Computed values

1. Mn$_3$CoSb$_5$ (C2/m, #12): r2SCAN+rVV10 volume 20.7 Å³/atom
2. ZnGa$_2$SiS$_6$ (Pna2$_1$, #33): r2SCAN+rVV10 volume 21.0 Å³/atom